Calculated properties

compound  symmetry  system  method  result
sodium zinc phosphide (NaZnP)  P63/mmc  temperature: 300  Boltzmann equation in r²SCAN  r2SCAN BTE lattice thermal conductivity at 300 K, averaged over x, y and z 4.21 W/(m K)
calcite-type CrBO3  -  -  r²SCAN+U+rVV10  mass per unit volume 4.27 g cm⁻³; formation energy with respect to competing phases -52 meV atom⁻¹